AlCdCuS₃(010) slab (Cm) by r2SCAN meta-GGA → ionization potential (IP) 5.39 eV